First-principles data

Compound & Symmetry & Case & Theory & Remark & Result \\
\hline
beta-gallium(III) oxide & C2/m, #12 & Ga monovacancy (V_Ga), charge 0, spin 1/2, on the Ga site with 4 O at a mean 1.84 Å, about C1 symmetry, nucleus: Ga with 4 O at 1.83 to 1.85 Å, 3.98 Å from the atom with the most spin & PBEsol on HSE06 geometries & this charge is never the stable one & ⁶⁹Ga quadrupole coupling constant 16.2 MHz; site spin magnetisation (Voronoi-cell integration) 0.002 electrons \\
wurtzite GaN & P63mc & vacancy of N, charge +2, spin 1/2, about C3v symmetry, nucleus: Ga with 4 N at 1.93 to 1.98 Å, 3.05 Å from the atom with the most spin, mean of 6 alike & HSE06 & this charge is never the stable one & ⁶⁹Ga quadrupole coupling constant 12.7 MHz; electric field gradient asymmetry parameter 0.46; site spin magnetisation (Voronoi-cell integration) 0.003 electrons; site-projected net spin of s character (PAW sphere) 0.001 electrons; l = 1 component of the spin population in the atom's PAW sphere 0.002 electrons; integrated d spin density inside the atomic PAW sphere 0.001 electrons \\
IGZO & P2/m, #10 & In-site Hf paired with a Ga monovacancy (Hf_In–V_Ga), Ga and Zn ordered in rows, charge -1, spin 1/2, on the In site with 6 O at a mean 2.19 Å, about C1 symmetry, nucleus: Ga with 5 O at 1.80 to 2.17 Å, 2.17 Å from the atom with the most spin & r2SCAN on HSE06 geometries & - & ⁶⁹Ga quadrupole coupling constant -18.7 MHz; site spin magnetisation (Voronoi-cell integration) -0.007 electrons \\